Computed values

Calculations on the initial uptake of tricarbonyl(cycloheptatriene)molybdenum after the inhibitor 3-hexyne (100 Pa; a layer with a one-molecule gap in each cell wherever it stays) on adsorbate-free W(110) against non-crystalline Si3N4 with 4.3 NH2 and 4.3 NH per square nanometre (p_precursor = 10 Pa) with transition-state theory on r2SCAN+rVV10 (no better than guessing on published processes) (remark: this method missed its lab check on sticking probabilities; first steps on ideal surfaces, not a film's selectivity; one patch of a glass that a learned potential made; the slab has a lower form; this approach missed its lab check on selectivity; uptake on W(110) is rough) yield a log10 uptake rate on W(110) minus log10 uptake rate on Si3N4 at 150 °C of 11.2, a log10 uptake rate on W(110) minus log10 uptake rate on Si3N4 at 250 °C of 8.5 and a log10 uptake rate on W(110) minus log10 uptake rate on Si3N4 at 350 °C of 6.7.
With r2SCAN ΔSCF on HSE06 geometries, we obtain for an O atom (bonded to 2 Si at 1.62 to 1.64 Å with an angle of 132°; 3.4 Å from the defect's centre; 1.6 Å into the Si from the interface) at a Si dangling bond (backed by three Si, a model of the Pb1 centre) (charge 0; spin moment 1 μB; 1.1 Å into the Si from the interface) in a stack of atomistic model 3 of SiO2 on the (001) surface of silicon (remark: atoms' shifts narrowly missed their lab check; one small model of the interface; the mean of any spin-split line; includes this model's interface dipole) an oxygen 1s binding energy minus its average over the interior of the amorphous SiO2 lacking the defect of -1.65 eV.
Calculations on Si2Cl6 adsorbed on AlN(0001) with NH2 on 3/4 of the top Al atoms and NH3 on the remaining 1/4 (undissociated, 1.00 molecules/nm²) with ωB97M-V//r2SCAN+rVV10 (remark: not checked against measurements; the slab has an unscreened polarization field; at best metastable, as a reacted form is lower in r2SCAN+rVV10) yield a binding energy to the surface (negative if bound) of -0.60 eV.
With ωB97M-V//r2SCAN+rVV10, we obtain for GaMe3 adsorbed on a free monolayer of WSe2 (coverage 0.66 per nm², intact) (remark: not checked against measurements) a binding energy to the surface (negative if bound) of -0.58 eV.
With rev-vdW-DF2, we obtain for the band of the antisymmetric Ti-N stretch of NH bonded to three Ti (mixed with the skeletal bend at NH bonded to three Ti; 6 modes per cell) on TiN(111), with a full layer of NH in the places of the next N (cell covering 0.9 square nanometres) (remark: such values missed their lab check in r2SCAN+rVV10; an idealized termination; less sure, as it couples to atoms that were held) an ω_harm (intensity-weighted mean) of 391 1/cm.
With PBEsol, we obtain for the nonpolar Pbcn phase of HfO2 with 12.5% cation-site Nb and 6.25% anion-site N substitution (stress-free, Hf28Nb4O60N4 SQS supercell, one configuration) (remark: not checked against measurements) a smallest pseudocubic lattice constant of 4.891 Å, a length of the middle pseudocubic axis of 5.178 Å and a largest of the three pseudocubic cell lengths of 5.716 Å.
Calculations on AlH2(Me-amd) on Al/Rh-terminated RhAl(110) (Me-amd: N,N'-dimethylacetamidinate) with rev-vdW-DF2 (remark: this method missed its lab check on binding energies) yield a ΔG_ads (harmonic approximation, 200 °C, 10 Pa) of -2.06 eV, a ΔG_ads (harmonic approximation, 300 °C, 10 Pa) of -1.79 eV and a ΔG_ads (harmonic approximation, 400 °C, 10 Pa) of -1.52 eV.
Calculations on the jump of one solute Si atom into a neighboring Ru vacancy in Ru (space group P63/mmc) (2.7 Å jump with fractional vector 1, 1, 0) with RPBE (remark: not checked against measurements) yield a migration barrier of 0.49 eV.
With rev-vdW-DF2, we obtain for N2H4* dissociation to NH2NH* + H* over ε-TaN(10-11) with N termination a N-H bond length in the transition state (breaking bond) of 1.31 Å, an imaginary frequency of the transition state (magnitude, rigid slab) of 1218 1/cm, a net charge on the adsorbate at the saddle point (Bader partitioning) of -0.34 e and a ZPE correction to Ea,fwd of -0.18 eV.
Calculations on a neutral Ne atom interacting with a neutral Ru atom in vacuum (lowest state found, E(AB) − E(A) − E(B)) with scalar-relativistic r2SCAN (remark: not checked against measurements) yield a V(r = 3 Å) of 0.026 eV.
With HSE06, we obtain for LuB2C2 (space group No. 127) (r2SCAN-relaxed structure) a (ρ₀λ)_a, constant mean free path of 15.7 ×10⁻¹⁶ Ω m², a resistivity–mean free path product for transport along c, constant-λ approximation of 13.6 ×10⁻¹⁶ Ω m² and a ρ·λ (constant-MFP model, with ρ taken as 3/Tr σ) of 14.9 ×10⁻¹⁶ Ω m².
With ωB97M-V/SMD//B3LYP-D4, we obtain for the third intermediate in the aqueous cleavage of the Ge-O bond of GeF3-OSiH3 (a cluster model of SiGe's oxide) by HCl (3 further explicit waters, etchant at 1 mol/L, its parts already together, associative path; at this point: adduct) a Ge-O WBO (bond to leaving group) of 0.42, a q_IAO(central Ge) of 1.69 e, a leaving O atom charge (IAO) of -0.83 e and a Ge–Cl Wiberg index for the newly created bond of 0.73.
With transition-state theory on r2SCAN+rVV10, we obtain for (cyclopentadienyl)tris(dimethylamido)zirconium adsorbed on amorphous HfO2 with 6.7×10¹⁴ OH/cm² (1.19 nm² periodic slab, gas held at 10 Pa) (remark: not checked against measurements; includes a rearrangement of the surface; one patch of a glass that a learned potential made) a lg θeq for molecular adsorption at 250 °C, with no reactions considered of -2.3.
Calculations on a surface O atom (bonded to 3 Mo, and to Al of the adsorbate; 0.2 Å above the adsorbate-free surface's top heavy atom; one of 2 alike) beside reacted AlMe3 (split into C2H6Al (on O) and CH3 (on Mo)) on p(2×1)-O/Mo(110) (0.5 ML, threefold hollow) (coverage = 0.89/nm2) with r2SCAN+rVV10 (remark: other products may be lower) yield a min. O-Mo bond distance of 2.09 Å, a longest O–Mo bond length of 2.20 Å and a bond length between surface O and adsorbate Al of 1.88 Å.
Calculations on the surface reaction CHC_ads → C2_ads + H_ads on single-crystal Co(0001) with RPBE//rev-vdW-DF2 yield an intrinsic activation energy of the surface step, from the adsorbed reactant of 1.31 eV.
With r2SCAN-D4/SMD//B3LYP-D4, we obtain for the aqueous cleavage of the Si-O bond of Si(OSiH3)2F-OSiH3 (a cluster model of SiO2) by H3PO4 with H3O⁺ (3 further explicit waters, etchant at 1 mol/L, its parts already together, associative path) (remark: this method missed its lab check) a Gibbs free energy of association of the separated reactants into the reactant complex at 25 °C of 21.0 kJ/mol, a free energy of the Si–O bond-forming transition state TS1 relative to the isolated reactants at 25 °C of 56.7 kJ/mol, a free energy of intermediate 1 (adduct) at 25 °C with respect to the separated reactants of 43.8 kJ/mol, a Gibbs free energy of the second intermediate (adduct) relative to the separated reactants at 25 °C of 55.8 kJ/mol, a G_rel of the 3rd TS (Si-O bond-breaking step, T = 25 °C, zero at isolated reactants) of 60.5 kJ/mol and a ΔGPC relative to isolated reactants (T = 25 °C) of 33.3 kJ/mol.